Computed values

CaN6Sn6Sr2 (R-3), carriers: holes / HSE06 with spin-orbit coupling where it matters, averaged at 300 K, over all directions / average hole effective mass (HSE06): 0.57 m_0